WP, (100)-cut slab, thickness: approx. 9 Å by AM05 => E_vac − E_F 4.91 eV
AuCu3-type ScIn3 (Pm-3m) by PW91 => density of electronic states g(E) within roughly 0.2 eV on either side of the Fermi level 0.512 states/eV per atom